Simulation summary

[HSE06+D3(BJ)] CuS2C2O6H6 in P-1: net moment = 0.1 μB per atom
[HSE06] Hf2FeSi in Cmcm: net moment = 0.2 μB per atom
[rSCAN] MnS4Y2 in Fd-3m, under uniaxial strain of +1% in the [001] direction: net moment = 0.7 μB per atom
[GAM] Ca2GaIrO6 in C2/m, -0.75% biaxial strain parallel to (010): net moment = 0.2 μB per atom
[LDA] Co3Cu in P-6m2, +0.8% biaxial strain parallel to (0001): net moment = 1.1 μB per atom
[rVV10] FeGaNi2 in P4/mmm, at 7.5 GPa: net moment = 0.8 μB per atom [measured: FeGaNi2 (orthorhombic martensite) at ambient pressure: saturation moment per atom 0.792 μB (5 K)]
[HISS] WCo4Al5 in P4/mmm: net moment = 0.3 μB per atom
[PBEsol] La3CeCu2O8 in Amm2, at 2 GPa: net moment = 0.0 μB per atom
[rVV10] ReS4Sn in C2/m, at 4 GPa: net moment = 0.0 μB per atom
[r²SCAN] Ta3Nb4Fe in P4/mmm, spins alternating (001) planes: net moment = 0.0 μB per atom
[MN15-L] Al3Mn4Ti2 in P-3m1 (remark: doubtful): net moment = 1.0 μB per atom
[r²SCAN] NiO3Se in Pnma, -1.5% biaxial strain parallel to (001) (remark: not the ground state): net moment = 0.4 μB per atom
[PBEsol] MnPt14Sn in P4/mmm: net moment = 0.3 μB per atom
[PBEsol] Co2FePd2Pt4 in Cm: net moment = 1.0 μB per atom
[HSE06] Cr2N4NbTi in P2/m, UUD spin structure: net moment = 0.2 μB per atom
[PBEsol] In4Ti7 in R-3m, under uniaxial strain of -0.5% in the [0001] direction (remark: doubtful): net moment = 0.0 μB per atom
[BEEF-vdW] Co5Ti3 in Cmmm, under uniaxial strain of +0.5% in the [001] direction: net moment = 0.1 μB per atom
[HSE06] CrN2W in Cm, -0.75% biaxial strain parallel to (001): net moment = 0.0 μB per atom
[r²SCAN] Ag2AlCl6FeI2 in P1, ferromagnetic (010) planes stacked antiferromagnetically: net moment = 0.0 μB per atom
[r²SCAN] CoCuMnV in Pmmm (remark: doubtful): net moment = 0.5 μB per atom
[PBEsol] C4FeHgN4S4 in I-4: net moment = 0.3 μB per atom
[N12] Co2FeNiPt4 in P2/m, +0.5% biaxial strain parallel to (100): net moment = 1.1 μB per atom
[r²SCAN] Ag2IrMn3 in Pm: net moment = 0.7 μB per atom
[PBEsol+SOC] FeSe3U in Cmcm (remark: doubtful): net moment = 0.4 μB per atom